amorphous HfO2 with an unpassivated surface, ligand transfer O* + COF2 → O-COF* + F*, which hands F to a top Hf atom (originally bonded to 5 O), 1.19 nm² cell by ωB97M-V//r2SCAN+rVV10 (remark: not checked against measurements; one patch of a glass that a learned potential made) → energy barrier from the adsorbed state 0.04 eV, apparent activation barrier relative to the separated reactants -2.20 eV, energy barrier for the back reaction 1.11 eV
dissociative electron ionisation of an isolated RuCl2(CO)2 molecule into RuCl2(CO)⁺, neutral CO and 2 outgoing electrons by B2GP-PLYP-D3(BJ)//ωB97X-D3(BJ) (remark: not checked against measurements; a ground state's spin is unsure) → 0 K thermochemical threshold energy 11.03 eV